Simulation summary

TeF₆ [Im-3m, No. 229], at 6 GPa by r2SCAN+D3(BJ) → volume 14.3 Å³ per atom
Zn₂FeMn [I4/mmm, No. 139], at 3 GPa by vdW-DF → net magnetic moment 1.30 μB per atom
Co₅NiGe₃ [P6₃/mcm, No. 193] by PET-OMat-S (machine-learned potential) → elastic constant C44 32.30 GPa, Poisson's ratio (Hill average) 0.389, longitudinal speed of sound in a polycrystal 5.269 km/s, transverse speed of sound in a polycrystal 2.248 km/s, elastic Debye temperature 334.1 K
NbZrCAs [P-3m1, No. 164], P-3m1 order with 10% unlike pairs by r2SCAN-L → density of states within about 0.4 eV of the Fermi level 0.230 states/eV per atom
AlFe₆Si [P-6m2, No. 187] by PBEsol → formation energy -0.23 eV per atom
AgCuHgGeTe4 [Ama2] by HSE06 → density of states within about 0.4 eV of the Fermi level 0.281 states/eV per atom
GaMn₃ [Pmm2, No. 25], at 4 GPa by PBEsol (remark: doubtful) → volume 11.4 Å³ per atom
Ga₃AlS₄Br₄ [Cm, No. 8] by LDA → formation energy -1.02 eV per atom
AgCa₂LiP₂ [P-6m2, No. 187] by r2SCAN → lowest optical phonon at the zone centre (negative if imaginary) 49.62 cm⁻¹
Ta5Sn3 [I4/mcm] by PBEsol → formation energy -0.02 eV per atom
Nb₃ScYC₄ [Cm, No. 8], +2.4% biaxial strain in the (001) plane by r2SCAN → lattice constant a 10.92 Å, lattice constant b 3.286 Å, lattice constant c 8.047 Å, density 6.044 g/cm³, mean distance to the nearest neighbour 2.194 Å, shortest distance from Sc to its first shell of neighbours 2.277 Å
AgCr4MnSe8 [F-43m], -2.4% biaxial strain in the (001) plane by v2-sregTM → density of states within about 0.4 eV of the Fermi level 0.245 states/eV per atom, spin polarisation near the Fermi level 86.28 %, largest spin moment on one atom 4.073 μB